Calculated properties

| Crystal | Case | Theory | Remark | Initial-state Ga 1s core-level binding energy shift relative to the Ga average in the defect-free film [eV] | Initial-state ΔBE(Ga 1s) vs. the same atom without the defect [eV] |
|---|---|---|---|---|---|
| amorphous InGaZnO4 (cooled at 3 K/ps) | Ga atom (bonded to 4 O; 3.87 Å from the defect) at an O vacancy (charge 0; the missing O was bonded to 2 In, 1 Ga and 1 Zn; nearest metals Zn at 1.5 Å, In at 1.9 Å, Ga at 2.1 Å, In at 3.0 Å and Ga at 3.6 Å) | DFT (r2SCAN) | not checked against measurements; a learned potential made the glass; includes a lasting rearrangement of the glass; with the core hole its sign may differ | 0.39 | 0.40 |